Crystal	Symmetry	Functional	Remark	Energy of mixing from TiO2 and GeO2 in the I41/amd structure [meV/atom]
Ti3GeO8	C222	PET-MAD-S 1.6 (machine-learned potential)	-	14.09
TiGe3O8	C222	LDA+U	doubtful: it includes the strain energy of another functional's geometry	14.34